Crystal  Symmetry  Case  Theory  Remark  Result
tetragonal Mg2Pd3Zn  P4/mmm, No. 123  -  r2SCAN+rVV10  -  mean density of states in a window of roughly ±0.2 eV centred on EF 0.280 states/eV per atom
trigonal Mo2Nb4Ti3  P-3m1, No. 164  constrained to the Nb4W3Mo2 lattice  LAK  -  mean density of states in a window of roughly ±0.2 eV centred on EF 1.305 states/eV per atom
tetragonal LiRh2Ti  P4/mmm, No. 123  constrained to the TiRh2Zn lattice  HSE06  -  mean density of states in a window of roughly ±0.2 eV centred on EF 0.345 states/eV per atom; avg. Fermi velocity vF 6.789 10⁵ m/s
orthorhombic MoPd  Pmma, No. 51  -  LDA  -  mean density of states in a window of roughly ±0.2 eV centred on EF 0.802 states/eV per atom; avg. Fermi velocity vF 3.702 10⁵ m/s
AlHfZn  I4mm  on the lattice of MgHfZn  PBEsol  -  mean density of states in a window of roughly ±0.2 eV centred on EF 0.572 states/eV per atom; avg. Fermi velocity vF 4.923 10⁵ m/s; polarization-averaged intraband plasma energy 4.843 eV; Drude ħω_p (ab-plane component) 5.031 eV; ħω_p,c 4.443 eV; ρ0λ averaged over transport directions 11.97 10⁻¹⁶ Ω m²
orthorhombic BiGaInP  P2221, No. 17  -  PBEsol  -  mean density of states in a window of roughly ±0.2 eV centred on EF 0.076 states/eV per atom
hexagonal NiRu5  P-6m2, No. 187  -  HSE06  -  mean density of states in a window of roughly ±0.2 eV centred on EF 0.675 states/eV per atom
tetragonal Co3Ga4Mn  P4/mmm, No. 123  -  HSE06  -  mean density of states in a window of roughly ±0.2 eV centred on EF 0.295 states/eV per atom; spin polarization around the Fermi energy -27.46 %; largest single-site spin moment (m_max) 4.262 μ_B
tetragonal AuNPtSr2  P4/mmm, No. 123  -  PBEsol  -  mean density of states in a window of roughly ±0.2 eV centred on EF 0.386 states/eV per atom; G_VRH 37.92 GPa; aggregate Young's modulus Y (VRH) 97.63 GPa; elastic stiffness constant C11 116.0 GPa; elastic stiffness constant C12 26.13 GPa; elastic stiffness constant C13 44.21 GPa
CuAl7  Cmmm  -  HSE06  -  mean density of states in a window of roughly ±0.2 eV centred on EF 0.291 states/eV per atom
orthorhombic Ba2CuO3  Immm, No. 71  -  optB88-vdW  -  mean density of states in a window of roughly ±0.2 eV centred on EF 0.127 states/eV per atom
CaPdAg4  F-43m  -1% biaxial strain in the (111) plane  SCAN  -  mean density of states in a window of roughly ±0.2 eV centred on EF 0.259 states/eV per atom
Fe2CoSn3  Cmmm  -  WC  doubtful: the result may owe much to the strain of another method's geometry  mean density of states in a window of roughly ±0.2 eV centred on EF 1.234 states/eV per atom; spin polarization around the Fermi energy -45.44 %; largest single-site spin moment (m_max) 1.730 μ_B
CaCu2Sn2  C2/m  -1% uniaxial strain along [001]  LDA  -  mean density of states in a window of roughly ±0.2 eV centred on EF 0.370 states/eV per atom
tetragonal AlRu3Ti2  P4/mmm, No. 123  -  HSE12s+SOC  -  mean density of states in a window of roughly ±0.2 eV centred on EF 0.366 states/eV per atom
Y4Bi3Sb  Cmmm  -  HSE06  -  mean density of states in a window of roughly ±0.2 eV centred on EF 0.093 states/eV per atom; G_VRH 36.19 GPa; aggregate Young's modulus Y (VRH) 90.30 GPa; Hill-averaged Poisson ratio 0.248; polycrystalline longitudinal elastic wave velocity vl 3.815 km/s; polycrystalline transverse sound velocity 2.209 km/s
tetragonal InMg2SnSr  I4mm, No. 107  -  HISS+SOC  -  mean density of states in a window of roughly ±0.2 eV centred on EF 0.204 states/eV per atom
hexagonal AsMgRu  P-62m, No. 189  -  optB88-vdW  -  mean density of states in a window of roughly ±0.2 eV centred on EF 0.440 states/eV per atom
orthorhombic AuInRhY  Pmmm, No. 47  -  r2SCAN+SOC  -  mean density of states in a window of roughly ±0.2 eV centred on EF 0.452 states/eV per atom; avg. Fermi velocity vF 6.161 10⁵ m/s
TiTaAgAl  Pmmm  -  HSE06  -  mean density of states in a window of roughly ±0.2 eV centred on EF 0.568 states/eV per atom; avg. Fermi velocity vF 4.754 10⁵ m/s
orthorhombic Cu2InY2  Immm, No. 71  -  PBEsol  -  mean density of states in a window of roughly ±0.2 eV centred on EF 0.794 states/eV per atom; G_VRH 30.38 GPa; aggregate Young's modulus Y (VRH) 81.08 GPa; polarization-averaged intraband plasma energy 4.014 eV; ρ0λ averaged over transport directions 13.47 10⁻¹⁶ Ω m²; Hill-averaged Poisson ratio 0.334
hexagonal Ag2AsBa2Sn  P-6m2, No. 187  -  TPSS  -  mean density of states in a window of roughly ±0.2 eV centred on EF 0.545 states/eV per atom
tetragonal Cr4Ru  I4/m, No. 87  (001) biaxial strain, ε = -2%  MS-PBEl  -  mean density of states in a window of roughly ±0.2 eV centred on EF 1.011 states/eV per atom; strain energy 16.26 meV atom⁻¹; average of the two in-plane principal stresses (tension taken as positive) -11.60 GPa
PtAg  R-3m  on the lattice of PtPd  AM05  -  mean density of states in a window of roughly ±0.2 eV centred on EF 0.382 states/eV per atom; avg. Fermi velocity vF 8.540 10⁵ m/s